Calculated properties

Q: What does SevenNet-0 (machine-learned potential) give for LaAg3Zn2 (P6/mmm)?
A: The bulk modulus is 77 GPa.

Task: estimate the PET-OMat-S (machine-learned potential) result for RbCuTe (P-6m2).
Answer: bulk modulus 26 GPa